Computed values

a single Nb adatom at an A step (with a square microfacet) of Ru(0001) by transition-state theory on r²SCAN+rVV10 with PBEsol's prefactor (remark: this method missed its lab check on barriers; the slab's magnetism may be an artefact) -> rate constant k(25 °C) per path for terrace hops 22000 s⁻¹, rate constant k(100 °C) per path for terrace hops 930000 s⁻¹, rate constant k(250 °C) per path for terrace hops 6.7e+07 s⁻¹, rate constant k(400 °C) per path for terrace hops 7.1e+08 s⁻¹
single Zr adatom at an A step (with a square microfacet) of Co(0001) by transition-state theory on r²SCAN+rVV10 with RPBE's prefactor (remark: this method missed its lab check on barriers; only a scale, as the barrier is under 3 kT) -> rate constant k(400 °C) per path for terrace hops 1.6e+11 s⁻¹
single Mg adatom at an A step (with a square microfacet) of Pt(111) by transition-state theory on RPBE with PBEsol's prefactor (remark: the same calculation in r2SCAN+rVV10 missed its lab check on barriers; only a scale, as the barrier is under 3 kT) -> rate constant k(250 °C) per path for terrace hops 2.4e+11 s⁻¹, rate constant k(400 °C) per path for terrace hops 4.3e+11 s⁻¹
isolated Zn adatom at a close-packed step edge of Cu(100) by transition-state theory on PBEsol with r²SCAN+rVV10's prefactor (remark: the same calculation in r2SCAN+rVV10 missed its lab check on barriers) -> rate constant k(25 °C) per path for terrace hops 430000 s⁻¹, rate constant k(100 °C) per path for terrace hops 1.1e+07 s⁻¹, rate constant k(250 °C) per path for terrace hops 4.3e+08 s⁻¹, rate constant k(400 °C) per path for terrace hops 3.3e+09 s⁻¹
a single Mo adatom at a close-packed step of Ag(100) by transition-state theory on PBEsol with r²SCAN+rVV10's prefactor (remark: the same calculation in r2SCAN+rVV10 missed its lab check on barriers; the adatom is metastable, as it's lower once it enters or rearranges the surface) -> rate constant k(25 °C) per path for terrace hops 170 s⁻¹, rate constant k(100 °C) per path for terrace hops 19000 s⁻¹, rate constant k(250 °C) per path for terrace hops 4e+06 s⁻¹, rate constant k(400 °C) per path for terrace hops 8e+07 s⁻¹
adsorbed Zr monomer at a type-B step (triangular microfacet) on Ti(0001) by transition-state theory on RPBE with PBEsol's prefactor (remark: the same calculation in r2SCAN+rVV10 missed its lab check on barriers; only a scale, as the barrier is under 3 kT) -> rate constant k(25 °C) per path for terrace hops 6.6e+11 s⁻¹, rate constant k(100 °C) per path for terrace hops 7.3e+11 s⁻¹, rate constant k(250 °C) per path for terrace hops 8.1e+11 s⁻¹, rate constant k(400 °C) per path for terrace hops 8.6e+11 s⁻¹
a single Re adatom at a B step (with a triangular microfacet) of Re(0001) by transition-state theory on PBEsol with r²SCAN+rVV10's prefactor (remark: the same calculation in r2SCAN+rVV10 missed its lab check on barriers) -> rate constant k(25 °C) per path for terrace hops 2900 s⁻¹, rate constant k(100 °C) per path for terrace hops 180000 s⁻¹, rate constant k(250 °C) per path for terrace hops 2e+07 s⁻¹, rate constant k(400 °C) per path for terrace hops 2.7e+08 s⁻¹
a single Ag adatom at a B step (with a triangular microfacet) of Rh(111) by transition-state theory on r²SCAN+rVV10 with PBEsol's prefactor (remark: this method missed its lab check on barriers; the slab's magnetism may be an artefact; only a scale, as the barrier is under 3 kT) -> rate constant k(100 °C) per path for terrace hops 8.6e+10 s⁻¹, rate constant k(250 °C) per path for terrace hops 1.9e+11 s⁻¹, rate constant k(400 °C) per path for terrace hops 2.9e+11 s⁻¹